We ran G0W0@ωB97X-D3(BJ)//ωB97X-D3(BJ) on gaseous SF (name: sulfur monofluoride) (remark: not checked against measurements) and found that its ionization energy of occupied level 1, counted from the highest, degenerate levels grouped is 10.2 eV, its ionization energy of occupied level 2, counted from the highest, degenerate levels grouped is 10.7 eV, its ionization energy of occupied level 3, counted from the highest, degenerate levels grouped is 11.8 eV, its ionization energy of occupied level 4, counted from the highest, degenerate levels grouped is 16.6 eV, its ionization energy of occupied level 5, counted from the highest, degenerate levels grouped is 17.0 eV and its ionization energy of occupied level 6, counted from the highest, degenerate levels grouped is 17.2 eV.

We ran r²SCAN on TiO$_2$ (titanium(IV) oxide) [P4$_2$/mnm, No. 136] (rutile-type lattice, shear plane (010), shear direction [001], with relaxation of all other stresses) (remark: not checked against measurements; in r2SCAN an instability sets in before the peak) and found that its engineering shear strain γ at the ideal shear strength is 33.4 %.

When gaseous tBuCl (name: tert-butyl chloride) is calculated with G0W0@ωB97X-D3(BJ)//ωB97X-D3(BJ), the ionization energy of occupied level 1, counted from the highest, degenerate levels grouped is 10.9 eV, the ionization energy of occupied level 2, counted from the highest, degenerate levels grouped is 12.5 eV, the ionization energy of occupied level 3, counted from the highest, degenerate levels grouped is 12.7 eV, the ionization energy of occupied level 4, counted from the highest, degenerate levels grouped is 13.6 eV, the ionization energy of occupied level 5, counted from the highest, degenerate levels grouped is 14.4 eV and the ionization energy of occupied level 6, counted from the highest, degenerate levels grouped is 15.7 eV.

We ran r²SCAN+rVV10//rev-vdW-DF2 on the reaction Si(CH3)3(OCH(CH2N(CH3)2)(CH3))* → Si(CH3)2(OCH(CH2N(CH3)2)(CH3))* + CH3* on Cu(111) (remark: the same calculation in rev-vdW-DF2 missed its lab check) and found that its activation energy from the adsorbed reactant is 1.57 eV and its TS energy vs. gas-phase reactant is 0.32 eV.

We ran r²SCAN+rVV10//rev-vdW-DF2 on the decomposition of SiH$_3$N(CH$_3$)$_2$* to SiH$_2$N(CH$_3$)$_2$* + H* over Ni/Si-terminated NiSi(111) in the presence of coadsorbed PF$_3$ (2.6 nm⁻²) (slab cell with a surface area of 1.16 nm²) (remark: the same calculation in rev-vdW-DF2 missed its lab check on clean surfaces' barriers; the layer rearranges into a higher form than its reference, and a lower one may exist; an adsorbed state may be short-lived; the saddle has no imaginary mode on a rigid slab) and found that its activation energy from the adsorbed reactant is 0.39 eV.

We ran binary-encounter-Bethe (BEB) theory on G0W0 levels//ωB97X-D3(BJ) on gaseous TaF5(CO) (name: carbonylpentafluorotantalum) (remark: not checked against measurements) and found that its total electron-impact ionization cross section Q$_{ion}$(200 eV) is 11.1 Å², its total electron-impact ionization cross section Q$_{ion}$(500 eV) is 7.38 Å² and its total electron-impact ionization cross section Q$_{ion}$(1000 eV) is 4.70 Å².

We ran DD-PBE0 on HSE06 geometries on the O–Be complex (OAs–BeGa) in ZB gallium monoarsenide (charge -1, spin 1/2, about Cs symmetry, nucleus: Ga with 4 As at 2.45 to 2.46 Å, 4.05 Å from the atom with the most spin, mean of 2 alike) (remark: this charge is never the stable one) and found that its net unpaired spin inside the atomic Voronoi polyhedron is 0.025 electrons.

We ran HSE on an O vacancy near the interface of amorphous Y2O3 on amorphous SiO2 (2.7 Å into the amorphous Y2O3 from interface 1, at a site bonded to 4 Y) (remark: one site in one model; a nearby site is lower; a lower state of another sort isn't counted; this method missed its lab check) and found that its U_eff (q = 0) is 0.83 eV.